First-principles data

compound, space group, system, functional, remark, result
cubic AlIr, Pm-3m, "isolated [100] nanowire with a diameter of 0.96 nm, made, 16-atom Al8Ir8 repeat unit, axial transport at 300 K", r2SCAN, not checked against measurements, ballistic conductance at -0.2 eV relative to the Fermi level 8.98 G₀; ballistic conductance at -0.1 eV relative to the Fermi level 8.78 G₀; ballistic conductance at +0.1 eV relative to the Fermi level 6.42 G₀; ballistic conductance at +0.2 eV relative to the Fermi level 5.71 G₀
LaAlO3 glass, -, "reaction La-O + NH3 → La-NH2 + H-O of one molecule with one La-O bond, at one 2.79 Å bond chosen for a low-lying TS, where the attacked La has 6 O neighbors and the leaving O has 4 La, at 87°, 127° and 130° to the bond", transition-state theory on r2SCAN+rVV10, not checked against measurements; a learned potential made the glass; other bonds change too; may be several orders of magnitude too high; the search is unsure in glasses with a metal; the attacked bond doesn't fully break; no tunnelling or back reaction, "log10(k/s⁻¹) at 25 °C, with the molecule already next to the bond 7.9; base-10 logarithm of the per-bond reaction rate in s⁻¹ under equilibrium with the gas phase (p = 1 bar, T = 25 °C) 7.9"
amorphous In-Ga-Zn oxide (In:Ga:Zn = 1:3:2), -, "O atom (bonded to 1 In, 1 Ga and 1 Zn; to 1 In, 1 Ga and 2 Zn without the defect; 2.53 Å from the defect) at an O vacancy holding one H (charge +1; as H on metal; the missing O was bonded to 2 In, 1 Ga and 1 Zn; nearest metals In at 2.1 Å, In at 2.2 Å, Ga at 2.2 Å, Zn at 2.6 Å and Zn at 3.6 Å)", r2SCAN, "not checked against measurements; a learned potential made the glass; without the cell's charged background, about 0.2 eV higher per unit of positive charge; with the core hole its sign may differ", "O 1s binding energy shift without final-state effects, relative to the O average in the defect-free film -0.14 eV; O 1s binding energy shift in the initial-state approximation, relative to the same atom without the defect 0.39 eV"
monoclinic HfO2, P21/c, "C on O's site next to a vacancy of O, in the lowest form on its migration path", HSE06, not checked against measurements, relaxation volume ΔV_rel of the 0 charge state 4.4 Å^3